| Compound | Symmetry | Method | Static relative permittivity | experimental value |
|---|---|---|---|---|
| BiGeSbO₆ | No. 149 | DFT (r2SCAN) | 24.6 | - |
| Li₂Si₃O₇ | No. 57 | DFT (r2SCAN) | 4.7 | - |
| LaAgSnTe₃ | No. 11 | r2SCAN and r2SCAN+rVV10 | 29.3 | - |
| CdBr₂ | No. 166 | r2SCAN and r2SCAN+rVV10 | 7.5 | CdBr2 (C19, R-3m): static permittivity = 8.6 (low frequency) |
| Na₂CdGe₂S₆ | No. 9 | DFT (r2SCAN) | 8.2 | - |
| SiSe₂ | No. 140 | r2SCAN and r2SCAN+rVV10 | 5.8 | - |
| BaNd₂O₄ | No. 62 | DFT (r2SCAN) | 23.1 | - |
| junitoite (CaZn₂Si₂O₇·H₂O) | - | DFT (r2SCAN) | 7.5 | - |
| Mg2CdO3 | Cc | DFT (r2SCAN) | 6.9 | - |
| Ga₄TiO₈ | No. 12 | DFT (r2SCAN) | 35.7 | - |
| NiV₂O₆ | No. 2 | PBEsol+U | 15.7 | - |
| Hf3Pd4Sb4 | I-42m | DFT (r2SCAN) | 19.6 | - |
| SrNi₂V₂O₈ | No. 110 | r2SCAN+U and HSE06 | 12.2 | - |
| TlPd₃O₄ | No. 225 | DFT (r2SCAN) | 28.4 | - |
| KCoP₃O₉ | No. 188 | r2SCAN+U and HSE06 | 5.4 | - |
| α-KYW₂O₈ | - | DFT (r2SCAN) | 12.7 | - |
| RhGeSbO₆ | No. 163 | DFT (r2SCAN) | 11.2 | - |
| Nd₂Co(SO₄)₂(TeO₃)₂ | No. 2 | r2SCAN+U and HSE06 | 8.1 | - |
| CuSbAsO6 | C2/c | r2SCAN and HSE06 | 10.7 | - |
| ordered InAs₀.₇₅P₀.₂₅ | No. 25 | r2SCAN and r2SCAN+rVV10 | 15.0 | - |
| CaAu2(SO4)4 | C2/m | DFT (r2SCAN) | 6.4 | - |
| YZnPO | No. 166 | DFT (r2SCAN) | 17.7 | - |
| Rb₅SiO₄(OH) | No. 12 | DFT (r2SCAN) | 8.3 | - |
| SrIr₂P₂ | No. 154 | DFT (r2SCAN) | 45.7 | - |